Computed values

Compound; Space group; System; Method; Remark; Hole mass (harmonic mean over directions) [m_e]
rhombohedral BaSrF4; R-3m, #166; -; optB88-vdW; doubtful; 3.863
Y6ScGaN8; P2/m; +2.4% biaxial strain in the (001) plane; PBEsol; doubtful: the gap is so narrow that the bands may be inverted; 0.367